First-principles data

clean (100) surface of TiN, Cl atom (bonded to Ti of the surface) of the adsorbed product of the step TiCl4 → TiCl3* + Cl*, coverage 0.86 per nm² by RPBE ΔSCF on r2SCAN+rVV10 geometries (remark: its lab check passed, but had no case like this; not fully relaxed in its magnetic state; the product may have lower forms) => Cl 2p3/2 core-level binding energy relative to EF (calibrated against one experimental peak) 198.02 eV
hydroxylated α-Al2O3(1-102) surface with 4.1 terminal and 4.1 bridging OH groups per nm², gain peak (mostly the antisymmetric C-H stretch of CH3 bonded to Si; the higher in wavenumber of 2 such) in the infrared difference spectrum (after less before, reacting groups only, field normal to the surface, 20 cm-1 line width) of the step O-H* + SiMe3(NMe2) → O-SiMe3* + HNMe2, 1.2 nm² cell by r2SCAN+rVV10 (remark: not checked against measurements; the product may have lower forms) => ΔIIR gained per cell (equal-height single line) 17 km/mol
solid Fe(C8H15N2O)2 (C8H15N2O has SMILES CC([O-])=C(C)N=NC(C)(C)C), molecular crystal, space group P21, 6 formula units per primitive cell by r2SCAN-D4//rev-vdW-DF2 (remark: the same calculation in rev-vdW-DF2 missed its lab check on differences between like compounds) => sublimation energy at 0 K without ZPE 115.1 kJ/mol, heat of sublimation at 298 K (approximated as static energy − 2RT) 110.1 kJ/mol, ΔE_disp (D4 part of the static sublimation energy) 79.6 kJ/mol
elementary step Rh(CH2CHCH2)(CO)2* → Rh(CH2CHCH2)(CO)* + CO* on the Al/Rh termination of RhAl(110) in the presence of 15.8 preadsorbed Rh atoms/nm², 1.01 nm² cell by harmonic transition-state theory on optB88-vdW//rev-vdW-DF2 (remark: the same calculation in rev-vdW-DF2 missed its lab check on clean surfaces' barriers; may be too fast, as any rise to the separated fragments isn't counted) => base-10 logarithm of the reactive sticking coefficient at 300 °C 0.0
magnesium oxide, complex of magnesium-site boron and magnesium-site titanium, charge +2, spin 1/2, about C1 symmetry, nucleus: O with 1 Ti at 2.01 Å and 4 Mg at 2.02 to 2.11 Å, 2.01 Å from the atom with the most spin by hybrid DFT (HSE06) => a_iso(¹⁷O) 2.29 MHz, ¹⁷O anisotropic hfi parameter (A∥ − a)/2 -3.38 MHz, ¹⁷O NQCC -1.02 MHz, ηQ 0.88, atomic spin population (Voronoi partitioning) 0.019 electrons, p-orbital spin population in the atom's PAW sphere 0.004 electrons
ceria (CeO2), cerium-site gold by DFT (r2SCAN) => Bader charge of the Au atom in charge state +1 1.66 e, Bader charge of the Au atom in charge state -1 1.19 e, Bader charge of the Au atom in charge state -2 1.08 e, Bader charge of the Au atom in charge state -3 0.68 e
bcc W symmetric tilt Σ9 (114)/[1-10] GB with Al solute, one solute atom per 0.85 nm² by DFT-PBEsol (remark: only its sign in r2SCAN was checked against measurements) => Rice-Wang change in work of separation per solute atom, solute left in its as-cleaved position (negative if embrittling) -1.20 eV
m-HfO2(-111) surface without adsorbates, band of the symmetric C-H stretch of CH3 bonded to Si (the lower in wavenumber of 2 such; one mode per cell) at the reacting site after the step SiMe2(NMe2)2 → SiMe2(NMe2)* + NMe2*, 1.3 nm² cell by r2SCAN+rVV10 (remark: such values missed their lab check in r2SCAN+rVV10; the product may have lower forms) => harmonic vibrational wavenumber ν̃ 2968 1/cm, anharmonic vibrational frequency in the Morse approximation 2828 1/cm, harmonic wavenumber ν̃ of the deuterated analogue (D instead of H) 2139 1/cm
HfZrO4 (space group Pc), vacancy of O next to interstitial H, on the O site with 2 Hf + 1 Zr neighbours at a mean 2.11 Å, net spin 0 μB at charge +3 and 1 μB at charge +2 by HISS (remark: one charge is never the lowest (negative U); the pair isn't bound at some charges; the host also self-traps holes; such values missed their lab check) => free-to-bound emission linewidth at 0 K (hole capture in charge state +2) 0.52 eV
reaction intermediate along the gas-phase insertion pathway from MoO2Br2 and SiHCl to MoO2(SiHBrCl)Br, singlet, with both the old and the new bonds by ωB97X-D3(BJ) => entropy change from the isolated reactants at 298 K and 1 bar -163.3 J/(mol K), total Hirshfeld charge of the reactant 1 fragment -0.13 e
H2 adsorbed on bare Ni(111), coverage 1.20 per nm², intact by rev-vdW-DF2 (remark: the same calculation in r2SCAN+rVV10 missed its lab check; partly dissociated, with a bond stretched by over 18%; at best metastable, as a reacted form is lower in r2SCAN+rVV10) => binding energy to the surface (negative if bound) -0.26 eV
gaseous Ti(SH)2, name: bis(sulfanyl)titanium by binary-encounter-Bethe (BEB) theory on G0W0 levels//ωB97X-D3(BJ) (remark: not checked against measurements) => 8 eV total electron ionisation (EI) cross-section 0.00460 Å², 10 eV total electron ionisation (EI) cross-section 0.280 Å², 12 eV total electron ionisation (EI) cross-section 1.64 Å², 15 eV total electron ionisation (EI) cross-section 3.89 Å², 20 eV total electron ionisation (EI) cross-section 7.07 Å², 30 eV total electron ionisation (EI) cross-section 10.8 Å²
hafnium (space group P63/mmc, no. 194), Rh solute by DFT (r2SCAN) (remark: this method missed its lab check on differences between solutes) => equilibrium activation enthalpy of vacancy-assisted diffusion, with its most stable site as the zero of energy 3.18 eV
Mg3CdTe4 (space group P-43m), Ge on Cd's site, an ordered alloy by hybrid DFT (HSE06) => d_min(Ge–Te), q = +1 2.76 Å, germanium displacement from the lattice site in the +1 charge state 0.00 Å
(111) face of bare platinum, ordered monolayer of the alcohol C18H38O (R-OH → RO* + ½ H2, R = octadecyl), 4.28 molecules per nm², 2 per cell by optB88-vdW on rev-vdW-DF2 geometries (remark: not checked against measurements) => monolayer formation energy per molecule from the uncoated substrate and the vapor (negative values favorable) -1.71 eV
silicon, complex of substitutional indium and the cobalt interstitial, charge 0, spin 1, about C3v symmetry, nucleus: Si with 4 Si at 2.34 to 2.37 Å, 4.53 Å from the atom with the most spin, mean of 6 alike by PBEsol on HSE06 geometries => atomic spin population (Voronoi partitioning) 0.018 electrons
amorphous In-Ga-Zn oxide (In:Ga:Zn = 3:2:1), Zn atom (bonded to 3 O and 1 H; to 4 O without the defect; 1.66 Å from the defect) at an O vacancy holding one H (charge -1; as H on metal; the missing O was bonded to 1 In, 1 Ga and 2 Zn; nearest metals Ga at 1.8 Å, Zn at 1.8 Å, In at 2.4 Å, Zn at 2.4 Å and Ga at 2.6 Å) by DFT (r2SCAN) (remark: not checked against measurements; a learned potential made the glass; it may ionize in a larger cell; metals trap two of the electrons, and in HSE06 such forms are almost never as stable as charge +1; without the cell's charged background, about 0.2 eV higher per unit of positive charge; with the core hole its sign may differ) => initial-state Zn 1s binding energy relative to the average for zinc in the defect-free film 0.07 eV, initial-state Zn 1s core-level binding energy shift relative to the same atom in the defect-free structure 0.16 eV
Sr-doped monoclinic HfO2 (P21/c) with 3.12% of cation sites doped, charge-compensating O vacancies on 1.56% of O sites and uncompensated O vacancies on a further 3.12%, stress-free, one quasi-random Hf31SrO61 cell by DFT (LDA) (remark: not checked against measurements) => computed bandgap energy (counting any defect levels) 0.73 eV
amorphous In-Zn-O with In:Zn = 1:2, O atom (bonded to 1 In and 3 Zn; 2.91 Å from the defect) at an O vacancy (charge +2; the missing O was bonded to 3 In and 1 Zn; nearest metals In at 2.2 Å, Zn at 2.2 Å, In at 2.5 Å, In at 2.5 Å and Zn at 3.2 Å) by HSE06 on r2SCAN geometries (remark: such values missed their lab check; a learned potential made the glass; includes a lasting rearrangement of the glass) => ¹⁷O C_Q 3.71 MHz
anatase titanium dioxide (space group I41/amd, no. 141), titanium-site cobalt, net spin 4 μB at charge -1 and 3 μB at charge -2 by HISS (remark: the host also self-traps holes; such values missed their lab check) => free-to-bound emission linewidth at 0 K (hole capture in charge state -2) 0.59 eV
reaction HI* → H* + I* on Ru/Si-terminated CsCl-type RuSi(110) precovered with 5.1 I per nm², 0.97 nm² cell by harmonic transition-state theory on rev-vdW-DF2 (remark: this method missed its lab check on clean surfaces' barriers; any barrier to entering the layer is left out) => log₁₀ of the reaction probability per gas-surface collision at 300 °C, without blocking by the layer -0.2
a free-standing (110) film of 10 cation layers cut from rock salt (Fm-3m) AlN, 2×2 cell, with 5 H2O taken up on each face per 46 Å² cell by LDA on r2SCAN+rVV10 geometries (remark: the same calculation in r2SCAN+rVV10 missed its lab check) => surface energy per unit area (mean of both faces, relative to the crystal and free H2O at 0 K) -2.92 J/m², E_ads per H2O on the clean slab (negative if exothermic) -3.734 eV
gaseous ZnH(OtBu), name: (tert-butoxo)hydridozinc by G0W0@ωB97X-D3(BJ)//ωB97X-D3(BJ) (remark: not checked against measurements) => negative of the energy of occupied level 2 relative to vacuum, counted from the highest, degenerate levels grouped 10.0 eV, negative of the energy of occupied level 3 relative to vacuum, counted from the highest, degenerate levels grouped 11.9 eV, negative of the energy of occupied level 4 relative to vacuum, counted from the highest, degenerate levels grouped 12.3 eV, negative of the energy of occupied level 5 relative to vacuum, counted from the highest, degenerate levels grouped 13.0 eV, negative of the energy of occupied level 6 relative to vacuum, counted from the highest, degenerate levels grouped 13.1 eV, negative of the energy of occupied level 7 relative to vacuum, counted from the highest, degenerate levels grouped 14.0 eV
CH3CH2OH* → CH3CHOH* + H*, Ru(0001), 3.1 Me-amd nm⁻² precoverage, 1.59 nm² cell, Me-amd: N,N'-dimethylacetamidinate by rev-vdW-DF2 (remark: this method missed its lab check on clean surfaces' barriers) => transition-state energy relative to the adsorbed reactant 1.06 eV, reverse activation energy relative to the separately adsorbed products 0.70 eV, apparent activation energy relative to the gas-phase reactant 0.61 eV
wet chemical oxidation of the Ga-P bond in GaP (cluster model Ga(OH)2(H2O)-PH2) by aqueous H2O2, no further explicit waters, etchant at 1 mol/L, an alternative to the lowest path found, multistep oxidation by ωB97M-V/C-PCM//B3LYP-D4 (remark: this method missed its lab check; probably too high, as this functional overestimates saddles with a long O-O bond; the metal has fewer neighbors than in many solids, so may react far more easily than its film; the metal may hold too few waters; ωB97M-V's barriers on metals are below measured ones) => Gibbs free energy barrier at 25 °C (largest rise from the reactants or any preceding minimum) 98.8 kJ/mol
amorphous In-Ga-O with In:Ga = 2:1, O atom (bonded to 1 In and 2 Ga; 2.57 Å from the defect) at an O vacancy holding one H (charge -1; as H on metal; the missing O was bonded to 2 In and 2 Ga; nearest metals In at 1.6 Å, In at 2.0 Å, Ga at 2.2 Å, Ga at 3.0 Å and Ga at 3.3 Å) by DFT (r2SCAN) (remark: such values missed their lab check; a learned potential made the glass; it may ionize in a larger cell; metals trap two of the electrons, and in HSE06 such forms are almost never as stable as charge +1; includes a lasting rearrangement of the glass) => ¹⁷O C_Q -4.82 MHz, asymmetry parameter η of the electric field gradient tensor 0.88
isolated Cu(ads) at step B (triangular microfacet) of Pd(111) by DFT-PBEsol (remark: the same calculation in r2SCAN+rVV10 missed its lab check on metal adatoms; the program warned about an electronic state) => adatom binding energy at the foot of the step, relative to the free atom (negative if bound) -3.978 eV
indium phosphide, complex of phosphorus-site selenium and a phosphorus vacancy, charge +1, spin 1/2, about C1 symmetry, nucleus: In with 4 P at 2.55 to 2.57 Å, 8.4 Å from the atom with the most spin by r2SCAN on HSE06 geometries (remark: this charge is never the stable one) => atomic spin population (Voronoi partitioning) 0.016 electrons
amorphous InGaZnO4 surface with OH at an areal density of 6.9 nm⁻², N atom (in C11H24N3Zr; bonded to H, 2 C and Zr; donating an H bond to O) of reacted ZrCp(NMe2)3 (turned into C11H24N3Zr (with H from the slab, on Ga and O)), coverage 0.86 per nm² by PBEsol ΔSCF on r2SCAN+rVV10 geometries (remark: not checked against measurements; one small patch, and a learned potential made the glass; the surface is metastable, as it has a lower form; other products may be lower) => ΔBE N 1s vs. isolated ZrCp(NMe2)3 molecule (N bonded to 2 C and Zr, 3-atom average) 1.63 eV
amorphous-phase Ga2O3, O atom (bonded to 3 Ga; 2.25 Å from the defect) at an O vacancy (charge +2; the missing O was bonded to 3 Ga; nearest metals Ga at 1.9 Å, Ga at 2.2 Å, Ga at 2.9 Å, Ga at 3.0 Å and Ga at 3.2 Å) by DFT (r2SCAN) (remark: such values missed their lab check; a learned potential made the glass; includes a lasting rearrangement of the glass) => ¹⁷O C_Q 5.80 MHz, asymmetry parameter η of the electric field gradient tensor 0.36
anatase-phase TiO2 (space group I41/amd) with 1.56% of the O atoms replaced by H (9.1×10²⁰ cm⁻³), periodic array of neutral dopants, at the undoped r2SCAN lattice, no spin-orbit coupling by TASK on r2SCAN geometries (remark: not checked against measurements) => EF − E_CBM 0.289 eV
gallium phosphide, gallium-site chromium, charge 0, spin 3/2, about C3v symmetry, nucleus: Ga with 4 P at 2.36 to 2.38 Å, 3.83 Å from the atom with the most spin, mean of 6 alike by hybrid DFT (HSE06) (remark: the isotropic part lacks core polarization) => Fermi contact term for ⁶⁹Ga 20.7 MHz, b(⁶⁹Ga) (axial hf term, A∥ = a + 2b) 0.57 MHz